Computed values

Within r²SCAN+rVV10, C12H12Ag2N8Zn in P-421c is found to have a N 2p orbital occupancy per atom of 3.7, an occupied N 2p band centre relative to the VBM of -4.87 eV, a H 1s orbital occupancy per atom of 0.7 and an occupied H 1s band centre relative to the VBM of -6.99 eV.
Within r²SCAN+U, K3FeO4 in Pnma, #62 is found to have a theoretical density of 2.93 g cm⁻³.